DFT results

BaSrCd2 (R3m) (on the lattice of BaSrZn2) was studied in r2SCAN, where its mean nearest-neighbour (NN) spacing equals 3.066 Å and its avg. NN distance at the Cd site (3 neighbors) equals 2.654 Å.
In₂ScB₂N₅ (Cm) (fixed In₂AlB₂N₅ cell) was studied in r2SCAN, where its mean nearest-neighbour (NN) spacing equals 1.759 Å and its avg. NN distance at the Sc site (4 neighbors) equals 2.047 Å.
BaLaPSe (R3m) (fixed SrLaPSe cell) was studied in HSE06, where its mean nearest-neighbour (NN) spacing equals 3.015 Å and its avg. NN distance at the Ba site (6 neighbors) equals 3.191 Å.
ScSeCl₇ (P1) (fixed AlSeCl₇ cell) was studied in r²SCAN+D3(BJ), where its mean nearest-neighbour (NN) spacing equals 2.255 Å and its avg. NN distance at the Sc site (4 neighbors) equals 2.339 Å.